DFT results

PBEsol on r2SCAN geometries run on Ti3SiC2 (P63/mmc), Cr on Si's site finished: magnetic moment of Cr = 1.76 μB